First-principles data

In DB (neighbors: 2 As, 1 O) near the Al₂O₃/InAs(001) interface (In-terminated InAs), 0.7 Å into the InAs from interface 2, the lower cation-terminated (001) face of InAs against Al2O3, total charge +1, reaction: In-H → bare In + H in a nearby bond | r2SCAN (remark: one path at one site in one model; may include a change elsewhere in the stack; not checked against measurements) | transition-state energy relative to the neutral passivated site and a hole at the InAs valence-band maximum: 0.77 eV | final-state energy relative to the neutral passivated site and a hole at the valence-band top of InAs: -0.27 eV